Computed values

Compound & System & Theory & Remark & Mean doping-induced bond-vector change in cation layer 1 from the dopant-side face [angstrom] & Mean doping-induced bond-vector change in cation layer 2 from the dopant-side face [angstrom] & Mean doping-induced bond-vector change in cation layer 3 from the dopant-side face [angstrom] & Mean doping-induced bond-vector change in cation layer 4 from the dopant-side face [angstrom] & Mean doping-induced bond-vector change in cation layer 5 from the dopant-side face [angstrom] & Mean doping-induced bond-vector change in cation layer 6 from the dopant-side face [angstrom] \\
\hline
vacuum-separated ZrO$_{2}$ (001) slab containing 6 cation planes and constructed from the antipolar orthorhombic structure (space group Pbca) & indices based on a 10.1 × 5.3 × 5.1 Å cell, adsorbate-free, 1 Ti on the Zr sublattice per 53 Å² cell, dopants at surface cation sites & r2SCAN+rVV10 & not checked against measurements & 0.13 & 0.03 & 0.01 & 0.01 & 0.00 & 0.00 \\
freestanding Hf$_{0.5}$Zr$_{0.5}$O$_{2}$ membrane with (010) faces and 6 cation layers, derived from the polar oIII polymorph (Pca2_1) & polar axis c, Hf and Zr in alternate planes, 2×1 cell, bare, doped with 1 La for Hf and 1 interstitial H per 53 Å² cell, dopants in the second cation layer & r2SCAN+rVV10 & not checked against measurements & 0.18 & 0.19 & 0.09 & 0.03 & 0.01 & 0.01 \\